When chalcopyrite CdGeAs2 (I-42d) is calculated with r2SCAN+rVV10, the computed energy gap between occupied and unoccupied states is 0.138 eV.
When a (010)-oriented surface of Co4Al5Si (C2/m, #12) (4.0-Å-thick slab) is calculated with r2SCAN-L, the computed electronic band gap is 0.00 eV.
We ran SG4 on a neutral interstitial N atom (N_{i}) in PtAu15 (P-6m2, #187) (Au-rich limit, 32-atom supercell) (remark: doubtful: it includes the strain energy of another functional's geometry) and found that its defect formation energy is 3.31 eV.
When a P substitutional on Ir (P_{Ir}) in rutile iridium dioxide (on 1 of 8 sublattice sites) is calculated with HSE, the substitution energy is -2.71 eV.
We ran HSE on a neutral In-on-Y antisite in Y3PdAuAgIn3 (P3) (27-atom cell) and found that its electronic density of states near the Fermi level (within about 0.4 eV) is 0.355 states/eV per atom.
We ran GGA-PBEsol on PrAuAl (Pnma, #62) and found that its electronic density of states near the Fermi level (within about 0.4 eV) is 2.454 states/eV per atom, its spin polarisation in the vicinity of the Fermi level is 71.61 % and its largest single-site spin moment (m_max) is 2.094 μB.
When a neutral N-site vacancy (V_{N}) (next to 2 Ge and 1 Si) in SnGe4SiN8 (I-4, #82) (28-atom supercell) is calculated with r2SCAN+D3(BJ)-ATM, the cell spin magnetic moment is 1 μB and the largest single-site spin moment (m_max) is 0.108 μB.
We ran PBEsol+D3(BJ) on K2Rb3AuO2Te (Pmm2) and found that its ΔE_f is -1.09 eV per atom.
We ran GGA-PBEsol on a (001) film of IrGeSe (about 14 Å thick (on the ordered crystal's own axes), with Te for the outermost Se) and found that its vacuum work function is 4.62 eV.
When a (0001)-oriented surface of Ti3Mo2 (R-3m, #166) (4.6-Å-thick slab) is calculated with N12 (remark: doubtful: it includes the strain energy of another functional's geometry), the specific surface energy is 2.35 J/m^2.
We ran AM05 on a (11-20)-oriented surface of MgTi2C (P63/mmc, #194) (7.7-Å-thick slab) (remark: doubtful: it includes the strain energy of another functional's geometry) and found that its specific surface energy is 2.30 J/m^2.
We ran PET-OMat-S (machine-learned potential) on MnCu2Ni (P4/mmm) and found that its cell volume per atom is 12.1 Å³ per atom.
When Si substituting for Ti in B2 TiRu (Pm-3m) (1 in 16) is calculated with HSE, the electronic density of states near the Fermi level (within about 0.4 eV) is 0.125 states/eV per atom.
When ScIrGa (Pnma, #62) is calculated with r²SCAN, the ΔE_f is -0.94 eV per atom.
When a (110)-oriented surface of Ti4RuFe3 (P4/mmm, #123) (10.4-Å-thick slab) is calculated with HSE, the vacuum work function is 4.59 eV.
When the (111) surface of Pd6Ag2B (Fm-3m) (4.6 Å film) is calculated with r2SCAN+SOC (remark: doubtful: it includes the strain energy of another functional's geometry), the specific surface energy is 1.34 J/m^2.
We ran r2SCAN+D4+SOC on a neutral As-on-In antisite defect (As_{In}) (site 4 of 7) in In7PAs4Sb2 (P1, #1) (supercell size: 28 atoms, reference: pure elements) (remark: doubtful: it includes the strain energy of another functional's geometry) and found that its defect formation energy is 2.00 eV.
When a neutral Cl-site vacancy (V_{Cl}) (site 1 of 2) in Na3LuCl6 (R3, #146) (30-atom supercell) is calculated with HSE, the computed widest gap in the density of states around E_F is 4.403 eV, the computed energy gap between occupied and unoccupied states is 1.060 eV, the cell spin magnetic moment is 1 μB and the largest single-site spin moment (m_max) is 0.111 μB.
When a Rh substitutional on Si (Rh_{Si}) in Mn5Si3-type Y5Si3 (on 1 of 12 sublattice sites) is calculated with r²SCAN, the electronic density of states near the Fermi level (within about 0.4 eV) is 0.606 states/eV per atom.
We ran r2SCAN+D3(BJ)+SOC on Ir substituting for Ta in Ta2PdS6 (C2/m) (1 in 6) and found that its substitution energy is 3.91 eV.
When the neutral La self-interstitial (La_{i}) in La4InGe (P21/m, #11) (supercell size: 24 atoms, reference: pure elements) is calculated with GGA-PBEsol, the defect formation energy is 0.41 eV.
When a (001)-oriented surface of Pd8AuSn2 (Immm, #71) (12.0-Å-thick slab) is calculated with GGA-PBEsol, the specific surface energy is 1.63 J/m^2.
We ran r²SCAN on Ti2Co3IrPt2 (C2/m, #12) (remark: doubtful) and found that its electronic density of states near the Fermi level (within about 0.4 eV) is 0.551 states/eV per atom, its spin polarisation in the vicinity of the Fermi level is -73.33 %, its Voigt–Reuss–Hill shear modulus is 113.5 GPa, its VRH Young's modulus is 291.2 GPa, its largest single-site spin moment (m_max) is 1.614 μB and its enthalpy of mixing ΔH_mix from the R-3m end members Ti2Co3Ir3 and Ti2Co3Pt3 is -29.30 meV per atom.
We ran HSE on a (010)-oriented surface of Ga4AlP4Sb (Cm, #8) (5.9-Å-thick slab) and found that its valence band maximum below the vacuum level is 5.69 eV.